Computed values

clean m-HfO<sub>2</sub>(001), surface Hf atom (bonded to 5 O, and to F of the adsorbate; 0.9 Å below the adsorbate-free surface's top heavy atom) beside intact adsorbed NF3, surface coverage 0.95 nm⁻²; r2SCAN ΔSCF on r2SCAN+rVV10 geometries (remark: its lab check passed, but had no case like this; the surface is metastable, as it has a lower form; at best metastable, as a reacted form is lower; less sure for a transition metal in a compound); Hf 4f7/2 binding energy shift relative to the substrate peak 0.12 eV; Hf 4f7/2 initial-state shift vs. the substrate line -0.06 eV; final-state contribution to the Hf 4f7/2 core-level shift relative to the substrate peak 0.18 eV